DFT results

glassy InGaZnO4, O atom (neighbours Ga at 1.86 Å (which has 4 O), Ga at 1.88 Å (4 O), Zn at 1.98 Å (4 O); 2.56 Å from the defect) at interstitial H (charge -1; as H on metal; nearest metals Ga at 1.6 Å, Ga at 2.1 Å, Zn at 3.3 Å, In at 3.3 Å and Ga at 3.3 Å)
functional: DFT-r2SCAN
remark: such values missed their lab check; a learned potential made the glass; usually not the lowest form at this charge; the sign means little, as η is near 1
quadrupole coupling C_Q of ¹⁷O: 5.22 MHz
field-gradient asymmetry η: 0.86